DFT results

| crystal | symmetry | system | method | remark | result |
|---|---|---|---|---|---|
| bare W(110) surface | - | surface W atom (bonded to 10 W, and to N of the adsorbate; 0.1 Å above the adsorbate-free surface's top heavy atom) beside reacted SiMe3(NHSiMe3) (split into C5H16NSi2 (on W) and CH3 (on W)), surface concentration Γ = 0.88 nm⁻² | PBEsol ΔSCF on r2SCAN+rVV10 geometries | its lab check passed, but had no case like this; other products may be lower | W 4f7/2 core-level binding energy relative to E_F (calibrated against one experimental peak) 31.32 eV; W 4f7/2 binding energy shift relative to the substrate peak -0.07 eV |
| RhAl | Pm-3m | C migration by the interstitial mechanism | RPBE + harmonic transition-state theory on rescaled r2SCAN geometries and vibrations | not checked against measurements | log10 diffusivity (m²/s, T = 100 °C) -11.4; log10 diffusivity (m²/s, T = 400 °C) -9.2; log10 diffusivity (m²/s, T = 800 °C) -8.1; effective activation energy of diffusivity, −k_B d(ln D)/d(1/T), at 400 °C 0.38 eV; log₁₀[D₀/(m² s⁻¹)] at 400 °C -6.3 |
| clean molybdenum (110) surface | - | ordered monolayer of the carboxylic acid C3H6O2 (R-COOH → RCOO* + ½ H2, R = ethyl), molecules packed at 4.77 per nm², 1 to a cell | BEEF-vdW on rev-vdW-DF2 geometries | not checked against measurements | bare-surface work function Φ_0 4.79 eV |
| pristine Cu(111) | - | reaction RuO4 → RuO3* + O* at a full inhibitor layer of butylamine (bound by BuNH2 → C4H10N* + ½ H2; 6.1 per nm²), less one molecule per cell,, 1.48 nm² surface unit cell, gas-phase pressure of 10 Pa | transition-state theory on optB88-vdW//r2SCAN+rVV10 | not checked against measurements; from a constrained structure, not a true saddle; the product can fall back, so it assumes a further step that takes 1 s; with estimated vibrations | log10 of the net rate per site in s⁻¹ at 150 °C, for this reaction in the absence of competing ones -8.9; log10 of the net rate per site in s⁻¹ at 250 °C, for this reaction in the absence of competing ones -7.0; log10 of the net rate per site in s⁻¹ at 350 °C, for this reaction in the absence of competing ones -5.8 |
| periodic stack of TiO2 and HfO2 (100) layers sharing one rutile lattice | - | 1 and 1 cation planes in turn, stress-free, space group Cmm2, the ideal rutile cell's axes, single domain at 0 K and fixed strain | PBEsol | the same calculation in r2SCAN+rVV10 missed its lab check; the cell is polar, so this may be a frozen ferroelectric's response; its symmetry isn't settled; undoped rutile TiO2 comes out much too soft | effective dielectric permittivity across the layers for a field swing of ±1 MV/cm 37.8; out-of-plane ΔP at E = 1 MV/cm 3.26 μC/cm2; energy-storage density W at E = 1 MV/cm (E ⊥ layers) 1.64 J/cm³ |
| gaseous Ba(OMe)2 | - | - | PBE0-D3(BJ) | - | Ba-L bond length (L bound through O) 2.252 Å; IAO partial charge of the central Ba atom 1.95 e; Bader partial charge on the Ba centre 1.59 e |
| LiNbO3-type LiTaO3 | - | point defect Mo_Li | r2SCAN with HSE06 band edges | an unsure finite-size correction | ZPL for capture of a valence-band hole (initial charge state +3) 2.80 eV; Franck-Condon shift d_FC for capture of a hole by a center of charge +3 1.10 eV; average phonon energy for hole capture in charge state +3 70 meV; Huang–Rhys factor S (lower bound, hole capture, q = +3) 15.6; classical barrier for nonradiative hole capture in charge state +3 0.66 eV; PL band width W(300 K) for hole capture by the +3 state 0.70 eV |
| reaction RuF4* → RuF3* + F* on Al-terminated RuAl(100) precovered with 5.6 CH3 per nm² | - | 1.07 nm² surface supercell | r2SCAN+rVV10//rev-vdW-DF2 | this method puts whole depositions too far uphill; the layer rearranges into a higher form than its reference, and a lower one may exist | energy of reaction with all species adsorbed separately -1.18 eV |